NiRuSi2 [P21] by r2SCAN -> theoretical band gap 0.00 eV